Computed values

1. 4H-SiC(0001), with one OH on each top Si atom, ordered monolayer of the aminosilane C16H21NSi (O-H* + R-SiMe2(NMe2) → O-SiMe2R* + HNMe2, R = biphenyl-4-yl), areal density 2.44 nm⁻², 1-molecule supercell: rev-vdW-DF2 (remark: on the hexagonally stacked one of this polytype's two terraces) avg. no. of bonds to substrate 1 per molecule, molecule–substrate bond length d(Si–O) 1.69 Å
2. bare Ta(110) substrate, ordered monolayer of the carboxylic acid C7HF5O2 (R-COOH → RCOO* + ½ H2, R = pentafluorophenyl), areal density 4.35 nm⁻², 2-molecule supercell: rev-vdW-DF2 (remark: a carboxylate has bent over, and binds through its carbon too) avg. no. of bonds to substrate 7 per molecule, mean bonding distance between oxygen in the molecule and tantalum in the surface 2.17 Å, mean bonding distance between carbon in the molecule and tantalum in the surface 2.52 Å
3. unfunctionalized GaN(10-10), ordered monolayer of the phosphonic acid C6H7O3P (R-PO(OH)2 → RPO3H* + H*, R = phenyl, H* on a surface anion), areal density 4.06 nm⁻², 2-molecule supercell: rev-vdW-DF2 (remark: protons moved, so the layer isn't quite the equation's product) avg. no. of bonds to substrate 1.5 per molecule, mean bonding distance between oxygen in the molecule and gallium in the surface 1.87 Å
4. bare Cu(100) substrate, ordered monolayer of the carboxylic acid C8H8O2 (R-COOH → RCOO* + ½ H2, R = benzyl), areal density 4.51 nm⁻², 2-molecule supercell: rev-vdW-DF2 avg. no. of bonds to substrate 2.5 per molecule, mean bonding distance between oxygen in the molecule and copper in the surface 2.02 Å
5. bare RuAl(110), ordered monolayer of the carboxylic acid C7HF5O2 (R-COOH → RCOO* + ½ H2, R = pentafluorophenyl), 3.19 molecules per nm², 2 per cell: rev-vdW-DF2 (remark: r2SCAN+rVV10's magnetism here may be an artefact) avg. no. of bonds to substrate 2 per molecule, molecule–substrate bond length d(O–Al) 1.90 Å, mean bonding distance between oxygen in the molecule and ruthenium in the surface 2.11 Å
6. bare Pt(111) substrate, ordered monolayer of the amine C6H7N (R-NH2 → RNH2*, R = phenyl), areal density 5 nm⁻², 2-molecule supercell: rev-vdW-DF2 (remark: not every molecule is bonded to the surface) avg. no. of bonds to substrate 0.5 per molecule, molecule–substrate bond length d(N–Pt) 2.17 Å
7. unmodified HfO2(001) in the monoclinic phase, ordered monolayer of the carboxylic acid C7HF5O2 (R-COOH → RCOO* + H*, R = pentafluorophenyl, H* on a surface anion), areal density 1.9 nm⁻², 1-molecule supercell: rev-vdW-DF2 (remark: the reference surface relaxed to a lower form) avg. no. of bonds to substrate 2 per molecule, mean bonding distance between oxygen in the molecule and hafnium in the surface 2.21 Å